First-principles data

We ran HSE06 on r2SCAN geometries on an O atom (bonded to 1 In and 3 Zn; 3.37 Å from the defect) at an O vacancy (charge +2; the missing O was bonded to 1 In and 3 Zn; nearest metals Zn at 2.0 Å, Zn at 2.1 Å, Zn at 2.5 Å, In at 2.8 Å and In at 2.9 Å) in amorphous oxide of In and Zn in the atomic ratio 1:2 (remark: such values missed their lab check; a learned potential made the glass; includes a lasting rearrangement of the glass) and found that its oxygen-17 quadrupolar coupling C_Q is -3.22 MHz.
When an O atom (bonded to 1 In and 3 Zn; 3.20 Å from the defect) at interstitial H (charge -1; as a hydroxyl; nearest metals Zn at 2.4 Å, Zn at 2.4 Å, Zn at 2.4 Å, Zn at 2.6 Å and Zn at 2.7 Å) in amorphous oxide of In and Zn in the atomic ratio 1:5 is calculated with LAK on r2SCAN geometries (remark: such values missed their lab check; a learned potential made the glass; metals trap two of the electrons, and in HSE06 such forms are almost never as stable as charge +1; includes a lasting rearrangement of the glass), the oxygen-17 quadrupolar coupling C_Q is 1.65 MHz.
When an O atom (bonded to 1 In, 1 Ga and 2 Zn; 3.09 Å from the defect) at an O vacancy holding two H (charge 0; as one H on metal and a hydroxyl; the missing O was bonded to 3 In; nearest metals In at 2.0 Å, In at 2.2 Å, In at 2.3 Å, Zn at 3.0 Å and In at 3.2 Å) in amorphous InGaZnO4 is calculated with r²SCAN (remark: such values missed their lab check; a learned potential made the glass; includes a lasting rearrangement of the glass), the oxygen-17 quadrupolar coupling C_Q is -1.89 MHz and the EFG asymmetry parameter η is 0.83.
We ran LAK on r2SCAN geometries on an O atom (bonded to 4 In at 2.11 to 2.25 Å) in amorphous In2O3 (defect-free, quenched sample 6) (remark: such values missed their lab check; a learned potential made the glass) and found that its oxygen-17 quadrupolar coupling C_Q is 1.97 MHz.
We ran r²SCAN on an O atom (bonded to 1 In and 3 Zn; 2.68 Å from the defect) at an O vacancy holding one H (charge +1; as H on metal; the missing O was bonded to 1 In and 3 Zn; nearest metals Zn at 1.9 Å, Zn at 2.3 Å, Zn at 2.5 Å, In at 2.8 Å and Zn at 3.8 Å) in amorphous In-Ga-Zn-O (In:Ga:Zn = 2:1:2) (remark: such values missed their lab check; a learned potential made the glass) and found that its oxygen-17 quadrupolar coupling C_Q is 2.88 MHz and its EFG asymmetry parameter η is 0.82.
We ran HSE06 on r2SCAN geometries on an O atom (bonded to 4 Zn; 3.53 Å from the defect) at interstitial H (charge -1; as H on metal; nearest metals Zn at 1.7 Å, Zn at 1.8 Å, Zn at 1.9 Å, Zn at 2.6 Å and Zn at 3.3 Å) in amorphous oxide of Ga and Zn in the atomic ratio 1:2 (remark: such values missed their lab check; a learned potential made the glass; usually not the lowest form at this charge) and found that its oxygen-17 quadrupolar coupling C_Q is -2.80 MHz.
When an O atom (bonded to 2 In and 1 Ga; 2.37 Å from the defect) at an O vacancy holding one H (charge +1; as H on metal; the missing O was bonded to 2 In and 2 Ga; nearest metals Ga at 1.6 Å, In at 2.2 Å, In at 2.3 Å, Ga at 2.6 Å and Ga at 3.6 Å) in amorphous oxide of In and Ga in the atomic ratio 1:1 is calculated with r²SCAN (remark: such values missed their lab check; a learned potential made the glass), the oxygen-17 quadrupolar coupling C_Q is 4.81 MHz and the EFG asymmetry parameter η is 0.14.
We ran r²SCAN on an O atom (neighbours Ga at 1.83 Å (which has 5 O), Ga at 1.90 Å (4 O), Zn at 1.99 Å (4 O); 1.79 Å from the defect) at an O vacancy with one H 3.9 Å away (charge -1; as H on metal; the missing O was bonded to 2 Ga and 2 Zn; the metals nearest to the vacant site are Ga at 1.4 Å, Ga at 1.7 Å, Ga at 2.1 Å, Ga at 3.0 Å and Ga at 3.6 Å) in amorphous Ga-Zn oxide (Ga:Zn = 5:1) (remark: such values missed their lab check; a learned potential made the glass; metals trap two of the electrons) and found that its oxygen-17 quadrupolar coupling C_Q is 4.79 MHz and its EFG asymmetry parameter η is 0.34.
When an O atom (bonded to 2 Ga and 1 Zn at 1.82 to 1.94 Å) (the lower in coupling of 2 such) in amorphous Ga-Zn oxide (Ga:Zn = 1:1) (defect-free, quenched sample 7) is calculated with r2SCAN with semicore states (remark: such values missed their lab check; a learned potential made the glass), the oxygen-17 quadrupolar coupling C_Q is 4.09 MHz.
When an O atom (bonded to 1 In, 1 Ga and 1 Zn at 1.87 to 2.07 Å) in amorphous In-Ga-Zn-O (In:Ga:Zn = 1:4:1) (defect-free, melt-quenched sample 6) is calculated with r2SCAN with semicore states (remark: such values missed their lab check; a learned potential made the glass), the oxygen-17 quadrupolar coupling C_Q is 3.61 MHz.
When an O atom (bonded to 2 In and 1 Ga; 3.63 Å from the defect) at interstitial H (charge -1; as a hydroxyl; nearest metals Ga at 2.3 Å, Zn at 2.5 Å, Ga at 2.5 Å, Ga at 2.8 Å and Zn at 3.0 Å) in amorphous In-Ga-Zn-O (In:Ga:Zn = 1:1:2) is calculated with HSE06 on r2SCAN geometries (remark: such values missed their lab check; a learned potential made the glass; metals trap two of the electrons, and in HSE06 such forms are almost never as stable as charge +1; includes a lasting rearrangement of the glass), the oxygen-17 quadrupolar coupling C_Q is 5.87 MHz.
We ran HSE06 on r2SCAN geometries on an O atom (bonded to 2 In and 1 Zn; to 3 In and 1 Zn without the defect; 2.20 Å from the defect) at interstitial H (charge -1; as H on metal; nearest metals In at 1.8 Å, In at 1.9 Å, In at 2.8 Å, Ga at 3.1 Å and In at 3.5 Å) in amorphous In-Ga-Zn-O (In:Ga:Zn = 5:1:6) (remark: such values missed their lab check; a learned potential made the glass; usually not the lowest form at this charge; includes a lasting rearrangement of the glass) and found that its oxygen-17 quadrupolar coupling C_Q is 4.14 MHz.